Calculated properties

| Compound | Space group | System | Method | Remark | Result |
|---|---|---|---|---|---|
| Zr2PTe2 | R-3m | - | r2SCAN+rVV10 | - | cell volume per atom 25.2 Å^3/atom |
| Cd15PbGe8Si8P32 | P-4 | (110) slab | r²SCAN | - | specific surface energy 0.70 J/m^2 |
| wolframite indium tantalate | - | - | r²SCAN | - | calculated E_gap 4.26 eV |
| Sn2Ge7Si6 | C2221 | - | r2SCAN+rVV10 | - | ΔE_f 0.05 eV per atom |
| ThZrBi | I4/mmm | - | GGA-PBEsol | - | modulus of elasticity in shear 29 GPa; E-modulus 79 GPa |
| AlGeTaO6 | Pbcn | - | r²SCAN | - | cell volume per atom 9.8 Å^3/atom |
| TaPd9In2 | P4/mmm | - | r²SCAN | - | calculated density 12.05 g/cm³; ΔE vs. competing phases -5 meV/atom; cohesive energy (E_coh) 4.67 eV per atom; density of states at the Fermi energy 0.25 per eV per atom |
| BeSnF4 | R3 | - | r2SCAN+rVV10 | - | cell volume per atom 14.5 Å^3/atom |
| lead selenide | Cmcm | - | the study of doping limits (r2SCAN+rVV10, against HSE06's band edges) | - | n-type Fermi-level limit below E_C -0.11 eV; p-type doping limit above the VBM -0.24 eV |
| Ni6RhZn3Ga2 | P1 | - | r²SCAN | - | magnetization M 0.00 Bohr magnetons per atom |
| BiMg3Al5Te9 | P1 | gap: HSE06, wavelength: 589, thickness: 500 | HSE06 (with r2SCAN's spin-orbit coupling added) | - | calculated E_g^SOC 1.96 eV; calculated difference between the minimum direct and fundamental band gaps including spin–orbit coupling 0.02 eV |
| Rh5CuIn6 | Pmmn | (001) slab | r²SCAN | on (001), next to Rh | H2 dissociation barrier relative to the adsorbed molecule at the r2SCAN level 0.02 eV; r2SCAN transition-state energy for H2 dissociation -0.27 eV; r2SCAN energy of H2 fragments coadsorbed on neighboring sites -0.32 eV |
| EuAg23MgAl7F48 | P1 | - | r²SCAN | - | ΔE_f -2.34 eV per atom |
| Ta3Co2Au3 | P4/mmm | - | r²SCAN | - | calculated density 16.31 g/cm³; ΔE vs. competing phases 25 meV/atom; cohesive energy (E_coh) 5.57 eV per atom; density of states at the Fermi energy 0.56 per eV per atom |
| Ca5Ta4O15 | P321 | - | DD-RSH-CAM with spin-orbit coupling | - | calculated DD-RSH-CAM minimum direct gap minus fundamental gap 0.06 eV |
| Ti4MnCu3Cd2 | P4mm | - | r²SCAN | - | calculated E_gap 0.00 eV |